Task: estimate the DD-PBE0 on HSE06 geometries result for O-site S in magnesium oxide (MgO) (charge +1, spin 1/2, about D2h symmetry, nucleus: Mg with 6 O at 2.10 to 2.11 Å, 3.63 Å from the atom with the most spin, mean of 4 alike).
Answer: magnesium-25 quadrupole coupling constant eQV_zz/h -0.39 MHz and N↑ − N↓ in the atom's Voronoi cell -0.002 electrons